Simulation summary

Within rev-vdW-DF2, Hf2ZrSe6 in P-3m1, trigonal (+1.6% biaxial strain in the (0001) plane, other dimensions held) is found to have an energy difference ΔE with respect to the unstrained lattice of 5.666 meV/atom and an average in-plane stress (tensile positive) of 2.152 GPa.

Pb2AlBiO6 in Fm-3m, cubic (at 12 GPa) was studied in HSE06@PBE, where its calculated smallest direct gap equals 2.444 eV.

TaWGe2Si2 in C2/m was studied in PET-MAD-S 1.6 (machine-learned potential), where its atomic volume equals 15 Å³/atom.

Within r2SCAN+rVV10, AlBNP in Cm, monoclinic is found to have a ΔHf of -0.5 eV per atom.